{"compound": "WLu2O6", "space_group": "P212121, No. 19", "method": "HSE06", "computed VBM–CBM gap [eV]": 4.99}
{"compound": "Ta2O14S3", "space_group": "Pna21, No. 33", "method": "r2SCAN", "mean Bader charge on tantalum atoms [e]": 2.97, "mean Bader charge on sulfur atoms [e]": 4.13, "mean Bader charge on oxygen atoms [e]": -1.31}